Calculated properties

Fe5Mn (P1, No. 1)
functional: HSE06 hybrid DFT
electronic DOS in a window of about ±0.4 eV centered on the Fermi energy: 0.787 states/eV per atom

C3Hf6N4Zr (C2/m, No. 12), neutral missing Hf atom (next to 6 C), 42-atom supercell
functional: r2SCAN meta-GGA
electronic DOS in a window of about ±0.4 eV centered on the Fermi energy: 0.220 states/eV per atom

BiInPd4Sb2 (Imm2, No. 44)
functional: r2SCAN meta-GGA
electronic DOS in a window of about ±0.4 eV centered on the Fermi energy: 0.436 states/eV per atom
Voigt–Reuss–Hill shear modulus: 27.22 GPa
isotropic Young's modulus in the Voigt–Reuss–Hill (VRH) scheme: 75.42 GPa
formation energy referenced to the Imm2 phases of InPd4Sb3 and InPd4Bi3: 6.392 meV per atom
VRH Poisson's ratio: 0.385
longitudinal sound velocity v_l (polycrystalline): 3.844 km/s

BaSn2Zn (C2/c, No. 15), substitutional Ag on the Zn site, 1 out of 8
functional: AM05
electronic DOS in a window of about ±0.4 eV centered on the Fermi energy: 0.315 states/eV per atom

Ca2Pd3AgSb4 (C222), Li substituting for Pd (5-fold site), 1 in 9
functional: GGA-PBEsol
electronic DOS in a window of about ±0.4 eV centered on the Fermi energy: 0.398 states/eV per atom

Cu2Pt9W (P4/mmm, No. 123)
functional: GGA-PBEsol
electronic DOS in a window of about ±0.4 eV centered on the Fermi energy: 0.908 states/eV per atom

NbTi9Zn2 (P4/mmm, No. 123), neutral missing Ti atom (site 1 of 4), 24-atom supercell
functional: r2SCAN meta-GGA
remark: doubtful: the average over energy may be far from the value at the Fermi level itself, and can even change the other way
electronic DOS in a window of about ±0.4 eV centered on the Fermi energy: 1.214 states/eV per atom

Al12Mo (Im-3, No. 204), substitutional Co on the Al site, 8.33% Co doping
functional: AM05
electronic DOS in a window of about ±0.4 eV centered on the Fermi energy: 0.487 states/eV per atom

Al12Mn (Im-3, No. 204), substitutional Tl on the Al site, 4.17% Tl doping
functional: BLYP
electronic DOS in a window of about ±0.4 eV centered on the Fermi energy: 0.360 states/eV per atom

SnTa3 (Pm-3n, No. 223), substitutional Bi on the Sn site, 25% Bi doping
functional: GGA-PBEsol
electronic DOS in a window of about ±0.4 eV centered on the Fermi energy: 0.912 states/eV per atom

Cu2RhSc (P4/mmm, No. 123), neutral Rh antisite on the Cu site, 32-atom supercell
functional: r²SCAN+SOC
electronic DOS in a window of about ±0.4 eV centered on the Fermi energy: 0.181 states/eV per atom

FeNi5Pd2 (Pbam, No. 55), substitutional Al on the Fe site, 1 out of 4
functional: HSE06 hybrid DFT
electronic DOS in a window of about ±0.4 eV centered on the Fermi energy: 0.287 states/eV per atom
near-E_F spin polarization: -34.47 %
total spin moment per cell: 29.99 Bohr magnetons
largest on-site spin moment: 3.626 Bohr magnetons